First-principles data

Crystal & System & Method & Result \\
\hline
the first transition state in the aqueous cleavage of the Ge-O bond of Ge(OH)3-OGe(OH)3 (a cluster model of GeO2) by HF2⁻ & 1 further explicit water, etchant at 1 mol/L, associative path; at this point: Ge-F forms & B3LYP-D4/C-PCM & Ge–O(leaving group) distance 1.778 Å; magnitude of the imaginary vibrational frequency 110 cm⁻¹; Ge···F distance for the bond being formed 2.385 Å; forming bond–leaving group bond angle 84 deg \\
second intermediate in the aqueous cleavage of the Ge-O bond of GeF3-OSiH3 (a cluster model of SiGe's oxide) by acid hydrolysis with H3O⁺ & 3 further explicit waters, etchant at 1 mol/L, associative path; at this point: adduct & B3LYP-D4/C-PCM & Ge–O(leaving group) distance 1.842 Å \\
the second transition state in the aqueous cleavage of the Ge-O bond of Ge(OH)F2-OSiH3 (a cluster model of SiGe's oxide) by H2O2 (keeping its O-O bond) & 3 further explicit waters, etchant at 1 mol/L, associative path; at this point: H transfer & B3LYP-D4/C-PCM & Ge–O(leaving group) distance 1.788 Å; magnitude of the imaginary vibrational frequency 275 cm⁻¹ \\
the second intermediate in the aqueous cleavage of the Ge-O bond of Ge(OH)3-OGe(OH)3 (a cluster model of GeO2) by acid hydrolysis with H3O⁺ & 2 further explicit waters, etchant at 1 mol/L, associative path; at this point: adduct & B3LYP-D4/C-PCM & Ge–O(leaving group) distance 1.970 Å \\
second transition state in the aqueous cleavage of the Ge-O bond of Ge(OH)3-OSiH3 (a cluster model of SiGe's oxide) by oxalic acid & 3 further explicit waters, etchant at 1 mol/L, associative path; at this point: H transfer & B3LYP-D4/C-PCM & Ge–O(leaving group) distance 1.818 Å; magnitude of the imaginary vibrational frequency 557 cm⁻¹ \\
TS2 of aqueous HF etching of the Ge-O bond in GeF$_{3}$-OSi(OH)$_{3}$, a cluster model of a Ge silicate & 3 further explicit waters, etchant at 1 mol/L, associative path; at this point: Ge-F forms and H transfer & B3LYP-D4/C-PCM & Ge–O(leaving group) distance 1.762 Å; magnitude of the imaginary vibrational frequency 62 cm⁻¹; Ge···F distance for the bond being formed 3.007 Å; forming bond–leaving group bond angle 77 deg \\
first transition state for acid hydrolysis with H$_{3}$O⁺ of the GeO$_{2}$ cluster model Ge(OH)$_{3}$-OGe(OH)$_{3}$ at its Ge-O bond, in water & no further explicit waters, etchant at 1 mol/L, associative path; at this point: Ge-O forms and H transfer & B3LYP-D4/C-PCM & Ge–O(leaving group) distance 1.882 Å; magnitude of the imaginary vibrational frequency 83 cm⁻¹; Ge···O distance for the bond being formed 2.446 Å; forming bond–leaving group bond angle 71 deg \\
the first transition state in the aqueous cleavage of the Ge-O bond of Ge(OGeH3)(OH)2-OGeH3 (a cluster model of GeO2) by H3PO4 & 3 further explicit waters, etchant at 1 mol/L, associative path; at this point: Ge-O forms and H transfer & B3LYP-D4/C-PCM & Ge–O(leaving group) distance 1.785 Å; magnitude of the imaginary vibrational frequency 699 cm⁻¹; Ge···O distance for the bond being formed 2.044 Å; forming bond–leaving group bond angle 86 deg \\